r2SCAN gives intermetallic Sc4IrAg3 (P4/mmm) a formation energy of -0.5 eV atom⁻¹.